monoclinic NaAlSe2 (C2/c) by HSE06 hybrid DFT -> a-axis lattice constant 8.753 Å, cell length b 9.352 Å, unit-cell parameter c 6.229 Å, density ρ 3.370 g/cm^3, ⟨dNN⟩ 2.536 Å, conventional unit-cell parameter β 126.5 degrees
Hf4PtZn (P4/mmm) by LAK -> ΔEf -0.51 eV atom⁻¹
WC-type MoN (P-6m2), strained +3.6% in shear between [11-20] and [0001] by r2SCAN meta-GGA -> min. optical phonon freq. at Γ (imag. as negative) 451.3 cm⁻¹
Ca5Mg (P4/mmm) by MS1 (remark: doubtful: it includes the strain energy of another functional's geometry) -> ΔEf -0.01 eV atom⁻¹
trigonal InSiTe3 (P-31m) by SevenNet-l3i5+D3(BJ) (machine-learned potential) -> ΔEf -0.20 eV atom⁻¹
tetragonal TiWRu4Al2 (P4/mmm) by GAM -> volume 14.0 Å^3/atom
monoclinic RhPt5 (C2/m) by DFT (PBEsol) -> min. optical phonon freq. at Γ (imag. as negative) 87.86 cm⁻¹
monoclinic Cd2SnSeS3 (Cm) by DFT (PBEsol) -> direction-averaged optical dielectric constant 6.447, mean long-wavelength refractive index 2.539
monoclinic Y2Se3 (C2/m) by r2SCAN meta-GGA -> volume 28.9 Å^3/atom
monoclinic CaBiS2Br (C2/m), +1% equibiaxial strain in (010) by WC -> computed minimum direct band gap 2.185 eV
tetragonal GaIn4P2As3 (I-4m2) by HSE06 hybrid DFT -> computed minimum direct band gap 0.820 eV
PbCd3Zn2Se6 (Cm) by PET-OMat-S (machine-learned potential) -> ΔEf -0.58 eV atom⁻¹
tetragonal Al2CTe (I-42d) by PET-OMat-S (machine-learned potential) -> Voigt–Reuss–Hill shear modulus 53.46 GPa, Young's modulus (Voigt–Reuss–Hill average) 133.3 GPa, C11 144.4 GPa, C12 48.38 GPa, C13 69.92 GPa, C33 124.8 GPa
cubic SnAgGe (F-43m) by SOGGA -> min. optical phonon freq. at Γ (imag. as negative) 102.7 cm⁻¹
trigonal HfWTiN3 (P-3m1) by DFT (PBEsol) -> density of states within about 0.4 eV of the Fermi energy 0.444 states/eV per atom, Voigt–Reuss–Hill shear modulus 137.5 GPa, Young's modulus (Voigt–Reuss–Hill average) 360.3 GPa, C11 475.7 GPa, C12 201.3 GPa, C13 262.3 GPa
tetragonal CoNi5 (P4/mmm) by MACE-MPA-0 (machine-learned potential) -> volume 10.9 Å^3/atom
tetragonal AuZn4 (I4/mmm) by PET-MAD-S 1.6 (machine-learned potential) (remark: without LO-TO splitting) -> ω_max(Γ) 185 cm⁻¹
MgPt2In (P4/mmm) by DFT (PBEsol) -> mean ρ0 × λ over crystal directions 11.95 10⁻¹⁶ Ω m², in-plane ρλ product 17.28 10⁻¹⁶ Ω m², ρλ along the c-axis 7.386 10⁻¹⁶ Ω m², VRH Poisson's ratio 0.326, vL (polycrystal) 4.218 km/s, isotropic aggregate VS 2.145 km/s
tetragonal Mn2P (I4/mcm) by r2SCAN meta-GGA -> min. optical phonon freq. at Γ (imag. as negative) 175.9 cm⁻¹
hexagonal Ti3ZnO (P6_3/mmc) by DFT (PBEsol) -> bulk modulus B 148 GPa
cubic ordered Hf0.5Zr0.5Ta2 (F-43m) by HSE06 hybrid DFT -> volume 20.1 Å^3/atom
orthorhombic MgGa2O4 (Cmcm) by DFT (PBEsol) -> θD^el 620.5 K
Mo3S2Se3Te (Cm) by rVV10 -> computed bandgap 0.71 eV
orthorhombic Hf3InN (Pmmm) by WC -> density of states within about 0.2 eV of the Fermi energy 0.654 states/eV per atom
Hf3TaPd2 (P4mm) by r2SCAN meta-GGA (remark: doubtful: two programs disagree under PBEsol) -> ρλ along the c-axis 23.03 10⁻¹⁶ Ω m²
tetragonal YGaN2 (P-4m2) by DFT (PBEsol) (remark: without LO-TO splitting) -> ω_max(Γ) 602 cm⁻¹
Mg2ZnCd3Se4Te2 (Cm) by HSE06 hybrid DFT -> volume 29.3 Å^3/atom
Ga7P2AsSb4 (R3m) by PET-OMAD-S (machine-learned potential) -> volume 25.1 Å^3/atom
tetragonal Mg2ScSn (P4/mmm), +2.4% equibiaxial strain in (001) by DFT (PBEsol) -> density of states within about 0.2 eV of the Fermi energy 0.397 states/eV per atom, average Fermi velocity 6.141 10⁵ m/s, total energy per atom referenced to zero strain 10.39 meV atom⁻¹, avg. in-plane stress (+ = tension) 3.092 GPa
trigonal PbSi2CGe2 (P3m1), +1% equibiaxial strain in (11-20) by DFT (PBEsol) -> density of states within about 0.2 eV of the Fermi energy 0.066 states/eV per atom, total energy per atom referenced to zero strain 2.208 meV atom⁻¹, avg. in-plane stress (+ = tension) 1.721 GPa
orthorhombic Sr3PbO4 (Amm2), +1.5% equibiaxial strain in (100) by r²SCAN+rVV10+SOC -> total energy per atom referenced to zero strain 4.162 meV atom⁻¹, avg. in-plane stress (+ = tension) 2.498 GPa
monoclinic YP5 (P2_1/m), -0.8% [010] uniaxial strain by DFT (PBEsol) (remark: without LO-TO splitting) -> ω_max(Γ) 497 cm⁻¹